Calculated properties

Compound; Case; Functional; Remark; Ni 2p3/2 core-level shift with respect to the substrate line [eV]
bare, unpassivated NiSi(010) (space group No. 62, Pnma setting, b shortest); "surface Ni atom (bonded to 4 Si, and to Cl and Hf of the adsorbate; 0.3 Å above the adsorbate-free surface's top heavy atom) beside intact adsorbed HfCl4, surface coverage 0.89 nm⁻²"; RPBE ΔSCF on r2SCAN+rVV10 geometries; "its lab check passed, but had no case like this; the thin slab distorts; the surface is metastable, as it has a lower form"; -0.72